Computed values

rhombohedral PbTl<sub>2</sub>S<sub>2</sub> (space group R-3m) by r2SCAN+rVV10 → volume 28.5 Å^3/atom
MoMnAs2 (space group P21/m) by r2SCAN → calculated density 7.52 g/cm^3, energy above the convex hull of competing phases 11 meV atom⁻¹, cohesive energy (E<sub>coh</sub>) 4.02 eV/atom, electronic DOS g(E<sub>F</sub>) 0.20 per eV per atom
rhombohedral Ni<sub>12</sub>GdB<sub>6</sub> (space group R-3m) by r2SCAN → bulk elastic modulus 213 GPa
hexagonal VLaGe<sub>3</sub> (space group P6<sub>3</sub>/mmc) by r2SCAN → formation energy from the elements -0.64 eV/atom
orthorhombic WVZr (space group Imma) by r2SCAN (remark: the magnetic order is undecided) → maximum on-site magnetic moment 0.39 μ_B, magnetic polarization J 0.00 T, spin polarization ratio at the Fermi energy (absolute value) 0.00 %, magnetic energy difference ΔE = E<sub>other</sub> − E<sub>FM</sub> (lowest-energy other order) -2 meV per magnetic atom
HgBi2 (space group P-3m1) by r2SCAN+rVV10 → calculated band gap E<sub>g</sub> 0.00 eV
La2Pd4GaGe3 (space group P-4m2), (112) surface by r2SCAN → work function Φ 3.77 eV
hexagonal Au<sub>6</sub>Ca<sub>2</sub>Ge<sub>3</sub> (10-10) (space group P-62m) by r2SCAN → surface energy per unit area 0.73 J/m^2